DFT results

crystal	space group	functional	calculated energy gap [eV]
Bi4Sc6SeS	C2/m	WC	0.00